dried amorphous SiO2, with strained, exposed Si and 1.4 free OH per nm², intact adsorbed Hf(MeCp)2Me(OMe), coverage 0.69 per nm² | r2SCAN on r2SCAN+rVV10 geometries (remark: one small patch, and a learned potential made the glass; the surface is metastable, as it has a lower form) | change in the vacuum energy level from the adsorbate-free to the adsorbate-covered surface -0.51 eV